| Crystal | Symmetry | Functional | Remark | Result | measured |
|---|---|---|---|---|---|
| La8GeTe4S3 | No. 166 | DFT-r2SCAN | - | DOS within ~0.4 eV of EF 0.455 states/eV per atom | - |
| Ni3Al | No. 59 | DFT (LDA) | doubtful: it includes the strain energy of another functional's geometry | E_form -0.5 eV atom⁻¹ | Ni3Al (L1_2, Pm-3m): formation enthalpy = -37.5 kcal/mol |